First-principles data

clean NiAl(110), ordered monolayer of the phosphonic acid C8H19O3P (R-PO(OH)2 → RPO3H* + ½ H2, R = octyl), 3.46 molecules per square nanometre, with 2 in the computational cell; BEEF-vdW on rev-vdW-DF2 geometries (remark: not checked against measurements); reaction energy per molecule relative to the uncoated surface and gas-phase molecules (negative = favorable): -2.55 eV; surface work function prior to functionalisation: 4.91 eV